Calculated properties

## SiO2 on the polar faces of GaN, Ga atom (bonded to 1 F at 1.76 Å and 3 N at 1.91 to 1.94 Å; bonded to the added F; 0.9 Å into the GaN from the interface at the Ga face (0001) of GaN) at a Ga dangling bond (backed by three N) with added F (charge 0; at the interface at the Ga face (0001) of GaN) in a stack
HSE06 ΔSCF results
remark: atoms' shifts narrowly missed their lab check; one small model of the interface
Ga 2p core-level shift (CLS) from the mean binding energy inside the GaN in the absence of the defect: -0.26 eV